Simulation summary

| Crystal | Symmetry | System | Theory | Remark | Initial-state In 3d BE shift vs. the perfect crystal (avg. of 6 atoms, 3.3 Å from defect center) [eV] | Initial-state In 3d BE shift vs. the perfect crystal (avg. of 3 atoms, 3.8 Å from defect center) [eV] |
|---|---|---|---|---|---|---|
| bixbyite In<sub>2</sub>O<sub>3</sub> | Ia-3, cubic | iridium on the indium site (IrIn), charge 0, on the In site with 6 O at 2.18 Å | DFT (r2SCAN) | such values missed their lab check, which had only other elements | -0.05 | 0.05 |